DFT results

Q: What does DFT (LDA) give for SnCd2GeAs4 (I-42m, no. 121)?
A: The average DOS within approximately ±0.2 eV of the Fermi level is 0.131 states/eV per atom.

Task: estimate the DFT-HSE06 result for NiPd2RuGe2 (P42/nmc, no. 137) (remark: doubtful: it includes the strain energy of another functional's geometry).
Answer: formation energy from the elements -0.43 eV/atom

Q: What does r2SCAN+rVV10 give for GaFe8 (I4/mmm, no. 139)?
A: The formation energy from the elements is -0.05 eV/atom.

Task: estimate the DFT-r2SCAN result for a neutral Au vacancy in Au2Cu2Sn (P4/mbm) (30-atom cell).
Answer: average DOS within approximately ±0.4 eV of the Fermi level 0.272 states/eV per atom

Task: estimate the DFT-PBEsol result for Re substituting for Mn in Y3Mn2Ni7 (C2/m) (1 in 6).
Answer: average DOS within approximately ±0.4 eV of the Fermi level 0.915 states/eV per atom, spin polarization near the Fermi level -10.40 %, net magnetic moment of the simulation cell (spin only) 15.75 μB and largest local magnetic moment (spin contribution) 2.786 μB

Task: estimate the DFT-HSE06 result for B on the N site in Zn3Ti3N (Fd-3m, no. 227) (1 in 4).
Answer: average DOS within approximately ±0.4 eV of the Fermi level 0.530 states/eV per atom

Q: What does PBEsol+DMFT give for CoFeSi (Pnma, no. 62)?
A: The largest lasting magnetic moment of any d shell in the paramagnetic regime is 0.810 μB and the largest unscreened (instantaneous) d-shell local moment is 1.861 μB.

Q: What does DFT (LDA) give for a sheet of MnGeTe3 (R-3) (1 layer)?
A: The average DOS within approximately ±0.2 eV of the Fermi level is 0.590 states/eV per atom, the spin polarization near the Fermi level is 78.49 % and the largest local magnetic moment (spin contribution) is 4.242 μB.

Q: What does PET-MAD-S 1.6 (machine-learned potential) give for the (010) surface of Pb3S2Se (C2/c) (12.7 Å film)?
A: The surface formation energy is 0.30 J m⁻².

Task: estimate the DFT-PBEsol result for Pt2Ge (P31m, no. 157).
Answer: unit-cell parameter a 6.754 Å and lattice constant c 3.464 Å

Q: What does DFT-PBEsol give for NbV3Rh4In2 (Amm2)?
A: The calculated band gap is 0.00 eV.

Q: What does DFT-r2SCAN give for Ga on the Al site in AlAgSe2 (P-4m2, no. 115) (1 in 8)?
A: The unit-cell parameter a is 3.942 Å, the lattice constant c is 6.341 Å, the average bond length at the dopant site (4 nearest neighbors) is 2.437 Å and the change in average atomic volume is 0.158 %.

Task: estimate the DFT-HSE06 result for a (100)-oriented CuAu2Ca2 surface (Immm, no. 71) (8.4 Å film) (remark: doubtful).
Answer: average DOS within approximately ±0.2 eV of the Fermi level 0.265 states/eV per atom

Task: estimate the DFT (LDA) result for a neutral interstitial O atom in GaIn2Sc3N6 (P-3m1, no. 164) (36-atom cell).
Answer: calculated width of the largest electronic gap close to EF 0.364 eV and calculated gap between the highest occupied and lowest unoccupied levels 0.364 eV

Task: estimate the HISS result for Zn2PdMg4 (R-3m, no. 166).
Answer: calculated band gap 0.00 eV

Task: estimate the DFT-PBEsol result for CoRhHfSc (F-43m, no. 216).
Answer: bulk elastic modulus 158 GPa

Q: What does DFT-r2SCAN give for Sb on the N site in Ga4NPAs2 (Pmm2, no. 25) (1 in 4)?
A: The unit-cell parameter a is 3.834 Å, the b is 7.677 Å, the lattice constant c is 5.400 Å, the average bond length at the dopant site (4 nearest neighbors) is 2.601 Å and the change in average atomic volume is 5.414 %.

Task: estimate the SevenNet-0 (machine-learned potential) result for a (100)-oriented RuRe3 surface (Imm2, no. 44) (5.5 Å film).
Answer: surface formation energy 2.78 J m⁻²

Task: estimate the BEEF-vdW result for a neutral vacancy on the Sn sublattice (site 1 of 5) in Sn5Ge11 (P1, no. 1) (48-atom cell, Ge-rich) (remark: doubtful: it includes the strain energy of another functional's geometry).
Answer: formation enthalpy -0.70 eV

Q: What does HSE12 give for MoSnIn2O8 (Cmmm, no. 65)?
A: The calculated band gap is 2.69 eV.

Task: estimate the PET-MAD-S 1.6 (machine-learned potential) result for Cu4Ag3 (I4mm, no. 107).
Answer: formation energy from the elements 0.08 eV/atom

Q: What does DFT-PBEsol give for a neutral vacancy on the Ag sublattice in AgMo7 (P4/mmm, no. 123) (32-atom cell)?
A: The average DOS within approximately ±0.4 eV of the Fermi level is 0.864 states/eV per atom.

Q: What does DFT-r2SCAN give for a (110)-oriented Fe2TiZr surface (P4/mmm, no. 123) (10.7 Å film) (remark: doubtful)?
A: The nearest-neighbor distance averaged over all atoms is 2.599 Å, the film thickness t from the outermost nuclear positions is 9.354 Å and the minimum nearest-neighbour distance is 2.536 Å.

Task: estimate the DFT-PBEsol result for a (101)-oriented AgF2 surface (I4/mcm, no. 140) (6.1 Å film).
Answer: electron work function 6.88 eV